Within r2SCAN+rVV10, Cs3Au7 (Cmmm) is found to have a magnetic moment of 0.00 μB per atom.

K8Bi3Ta5O24 (C2/m) was studied in DFT-HSE06, where its magnetic moment equals 0.00 μB per atom.